First-principles data

According to MS-B86bl, cubic InRhZrMg(110) (space group F4̄3m) (11.6 Å thick layer) has a work function Φ of 3.74 eV.
According to MS0, a (0001) film of Mo₂Ti₃ (t_film ≈ 9 Å, surface ∥ parent {111}_cubic, outermost Ti → Mn) has a DOS near E_F (about ±0.2 eV) of 0.762 states/eV per atom.
According to MACE-MPA-0 (machine-learned potential), TiNbCN (space group C2/m) has a bulk modulus B_0 of 287 GPa.
According to PBEsol, orthorhombic Ag₂Te₃(010) (space group Immm) (8.7 Å thick layer) has a work function Φ of 3.91 eV.
At the HSE06 level, rhombohedral Au₃Na₂KAs₂ (space group R3̄m) shows a computed band-gap energy of 0.75 eV.
According to HSE06, Se(O) (site 1 of 2) in tetragonal Nb₄O₅ (space group P4₂/nmc) (1/20 substitution) has a DOS near E_F (about ±0.4 eV) of 0.181 states/eV per atom.
At the HSE06 level, tetragonal PdFeP(100) (space group P4/nmm) (9.0 Å thick layer) (remark: doubtful: it includes the strain energy of another functional's geometry) shows a surface energy σ of -0.15 J/m².
At the HISS+SOC level, Ga4TeS3 (space group Cm) shows a computed band-gap energy of 2.33 eV.
At the PET-OMAD-S (machine-learned potential) level, cubic AlAu₂(110) (space group Fm3̄m) (4.2 Å thick layer) shows a surface energy σ of 0.96 J/m².
According to r2SCAN, monoclinic ordered Ge₀.₃₇₅Sn₀.₁₂₅Si₀.₅ (space group Cm) has a ρ of 4.129 g/cm3, a mean nearest-neighbour (NN) spacing of 2.401 Å, a lattice parameter along the a axis of 8.003 Å, a b-axis length of 7.994 Å, a cell parameter along the c axis of 6.912 Å and an angle β between the conventional lattice vectors a and c of 125.3 °.
According to PBEsol, Cr substituting for Fe in PdFeCl4 (space group I-4) (1 in 4) (remark: doubtful: the moment doesn't fit the electron count, so bands are partly filled on this k-mesh) has a net spin magnetisation per cell of 14.94 μB and a largest on-site spin moment of 3.394 μB.
At the vdW-DF3-opt1 level, the (11-20) surface of Ti3TaIn2C2 (space group P3m1) (6.2 Å film) shows a work function Φ of 3.82 eV.
At the rMS-RPBEl level, tetragonal PtMg₂(101) (space group I4/mcm) (6.3 Å thick layer) shows a work function Φ of 3.80 eV.
According to AM05, Auᵢ⁰ in rhombohedral SnAuMg₄ (space group R3̄m) (24-atom supercell) has a DOS near E_F (about ±0.4 eV) of 0.351 states/eV per atom.
According to r2SCAN, Zr(In) (site 2 of 2) in rhombohedral In₂Zn₃Se₆ (space group R3) (1/6 substitution) (remark: doubtful: the moment doesn't fit the electron count, so bands are partly filled on this k-mesh) has a computed maximum gap around the Fermi energy of 1.527 eV and a computed gap between the highest occupied and lowest unoccupied levels of 0.000 eV.
At the PBEsol level, the (100) surface of MnFeCoNi (space group I-4m2) (5.2 Å film) shows a mean nearest-neighbour (NN) spacing of 2.418 Å, a distance between the top and bottom atomic planes of the slab of 3.965 Å and a minimum interatomic distance of 2.375 Å.